r2SCAN predicts that YRuB4 (space group Pbam) has a states at the Fermi level per eV per atom of its element (Y 4d) of 0.11, a states at the Fermi level per eV per atom of its element (Ru 4d) of 0.38 and a states at the Fermi level per eV per atom of its element (B 2p) of 0.070.

r2SCAN predicts that monoclinic MnCoSi2 (space group P21, No. 4) has a mean Bader charge (Mn) of 0.13 e, a mean Bader charge (Co) of -0.45 e and a mean Bader charge (Si) of 0.16 e.

r2SCAN gives orthorhombic Y4RhCu3 (space group Pmm2, No. 25) a nearest neighbours (Cu–Cu) of 2.62 Å, a nearest neighbours (Rh–Cu) of 2.72 Å, a nearest neighbours (Y–Rh) of 2.84 Å and a nearest neighbours (Y–Cu) of 2.87 Å.

r2SCAN gives BaMg2Ag2 (space group I4/mmm) a quadrupole coupling size (Mg) of 0.483 MHz, a highest NQR line (Mg) of 0.145 MHz, a field gradient Vzz (Ag) of -5.33 ×10²¹ V/m² and a field gradient's asymmetry (Ag) of 0.00.